Computed values

Task: estimate the PBEsol result for MnPt6Zn5 (Cmmm) (remark: not the ground state).
Answer: calculated band gap 0.00 eV

Q: What does HISS give for a zirconium-for-tantalum substitution in Al3Mn4Ta (P4/mmm) (sublattice concentration 1/4)?
A: The density of states within about 0.4 eV of the Fermi level is 0.313 states/eV per atom, the spin polarisation near the Fermi level is -17.67 %, the net spin moment of the cell is 50.75 μB and the largest spin moment on one atom is 3.894 μB.

Q: What does HSE06 give for a two-dimensional (2D) nanosheet of Cl2HfS2?
A: The calculated widest gap near the Fermi level is 2.835 eV and the calculated gap between filled and empty levels is 2.835 eV.

Task: estimate the r²SCAN result for a neutral nickel monovacancy (site 2 of 3) in Fe4Ni3Pt (P4/mmm) (32-site supercell).
Answer: mean outward shift of the defect site's first shell of neighbours -0.008 Å and largest shift of a host atom 0.062 Å

Task: estimate the r2SCAN-L result for Pt3U (P63/mmc).
Answer: density of states within about 0.2 eV of the Fermi level 1.935 states/eV per atom, spin polarisation near the Fermi level 18.56 % and largest spin moment on one atom 0.328 μB
In experiments on it, the ordered moment is 0.02 μB (MgCd3 type, for U, approximate value, neutron diffraction).

Task: estimate the HSE06 result for GePt2Sc (Cmcm).
Answer: formation energy -1.17 eV/atom

Task: estimate the MS0 result for a titanium-for-zirconium substitution in Ba2O6ScZr (Fm-3m) (sublattice concentration 1/4) (remark: doubtful: it includes the strain energy of another functional's geometry).
Answer: substitution energy 0.74 eV

Task: estimate the SG4 result for an indium-for-silver substitution in AgCu4Ti3 (Pmm2) (sublattice concentration 1/4).
Answer: density of states within about 0.4 eV of the Fermi level 0.835 states/eV per atom

Task: estimate the r2SCAN+rVV10 result for Mo2Se7TeV2 (Cm).
Answer: density of states within about 0.4 eV of the Fermi level 0.161 states/eV per atom, spin polarisation near the Fermi level 2.79 % and largest spin moment on one atom 1.210 μB

Task: estimate the r2SCAN+rVV10+SOC result for the AgAlZr (11-20) surface (P-6m2) (6.7-Å-thick slab).
Answer: density of states within about 0.2 eV of the Fermi level 0.822 states/eV per atom

Q: What does HSE06+D3 give for a two-dimensional (2D) nanosheet of InSb5Te9 (Cm) (2-layer stack) (remark: doubtful)?
A: The ionization energy is 5.14 eV.

Q: What does BLYP give for Se4Ta3 (P63/m)?
A: The density of states within about 0.4 eV of the Fermi level is 0.406 states/eV per atom.

Q: What does HSE06 give for a neutral interstitial lithium atom in Cd3S3Se2Zn2 (Imm2) (30-site supercell)?
A: The calculated widest gap near the Fermi level is 1.905 eV and the calculated gap between filled and empty levels is 0.000 eV.

Q: What does r²SCAN give for the AlCaCu (100) surface (Pnma) (14.0-Å-thick slab)?
A: The surface energy is 1.13 J/m2.

Q: What does HSE06 give for vacancy-ordered double perovskite Cl6Rb2Ti?
A: The calculated band gap is 3.60 eV.

Task: estimate the HSE06 result for a thin (101)-oriented layer of Mg5Zr4 (t_film ≈ 8 Å, surface ∥ parent {103}_tet).
Answer: calculated band gap 0.00 eV

Task: estimate the HSE06 result for the Cd2S2TeZn (010) surface (Imm2) (6.3-Å-thick slab).
Answer: electron affinity 3.74 eV

Task: estimate the LDA result for a two-dimensional (2D) nanosheet of AlGaSSe (P3m1) (1-layer slab) (remark: doubtful).
Answer: electron affinity 3.64 eV

Q: What does r2SCAN+D3(BJ) give for BiO5RbSr2 (Immm) (remark: doubtful)?
A: The hole mass (harmonic mean over directions) is 2.596 m_e.

Task: estimate the HSE06 result for O4Sc4Se4Ti (C2/m).
Answer: calculated band gap 0.63 eV

Task: estimate the rVV10 result for a neutral hafnium monovacancy in HfSe3TeTi (Pm) (24-atom cell, chemical potentials of the pure elements) (remark: doubtful: the cell, or its vacuum, may be too small for this result).
Answer: formation energy 4.95 eV

Task: estimate the r²SCAN result for a germanium-for-bismuth substitution (site 2 of 2) in BaBiO3 (R3) (sublattice concentration 1/8).
Answer: net spin moment of the cell 1 μB and largest spin moment on one atom 0.139 μB

Task: estimate the LDA result for Te substituting for P in In3GaPSb3 (R3m) (1 in 4) (remark: doubtful: it includes the strain energy of another functional's geometry).
Answer: substitution energy -0.05 eV

Task: estimate the PBEsol result for the PtU (001) surface (Cmcm) (6.0-Å-thick slab).
Answer: net magnetic moment 0.77 μB/atom